DFT results

MoTa₃S₈ (Cm) / r2SCAN+rVV10 / net magnetic moment 0.00 μB/atom
NbGe₆ (P1̄) / r2SCAN meta-GGA / formation energy -0.03 eV/atom
LaSbS (P4/nmm) / rev-vdW-DF2 / net magnetic moment 0.00 μB/atom
Cu₃W (P1̄) / r2SCAN meta-GGA / formation energy 0.05 eV/atom
NiMg₂LiO₄ (C2/m) / r2SCAN+U / density 4.18 g/cm³ / energy above competing phases 1 meV/atom
KCuTe3 (P21/m) / r2SCAN+rVV10 / net magnetic moment 0.00 μB/atom
Pb₃CdZn₂O₁₂H₆ (Pnc2) / r2SCAN+rVV10 / shear modulus 55 GPa / Young's modulus 144 GPa
CoSc2ZrO6 (Ibca) / r2SCAN+U / formation energy -3.33 eV/atom
Pt₃P₄ (P2₁/c) / r2SCAN+rVV10 / density 10.68 g/cm³ / energy above competing phases 69 meV/atom / cohesive energy 5.29 eV/atom / states at Fermi level 0.18 per eV per atom
Mo3CrC3 (P63/mmc) / r2SCAN meta-GGA / density 8.31 g/cm³ / energy above competing phases 314 meV/atom / cohesive energy 6.00 eV/atom / states at Fermi level 0.68 per eV per atom
Bi₂RhCo (P3̄m1) / r2SCAN+rVV10 / formation energy 0.05 eV/atom
Mg3TaO5 (P1) / r2SCAN meta-GGA / density 5.95 g/cm³ / energy above competing phases 66 meV/atom